Computed values

* A15 Zr<sub>3</sub>Au (Pm-3n), +1.5% equibiaxial strain in (111): r2SCAN DOS near E<sub>F</sub> (about ±0.2 eV) 0.966 states/eV per atom, average of the two in-plane principal stresses (tension taken as positive) 2.250 GPa